Computed values

| formula | space group | system | theory | result |
|---|---|---|---|---|
| ScTc2SiC | Cmcm | partner: GaN(10-10) | r2SCAN+rVV10 | work of adhesion W_ad on GaN(10−10) (r2SCAN+rVV10) 2.38 J/m²; r2SCAN+rVV10 wetting ratio with GaN(10−10) 0.51 |
| η-Ti3N2 | - | partner: GaN(10-10) | r2SCAN+rVV10 | work of adhesion W_ad on GaN(10−10) (r2SCAN+rVV10) 2.16 J/m²; r2SCAN+rVV10 wetting ratio with GaN(10−10) 0.53; excess energy per unit area of the interface with GaN(10−10) (r²SCAN with rVV10 nonlocal correlation) 1.97 J/m² |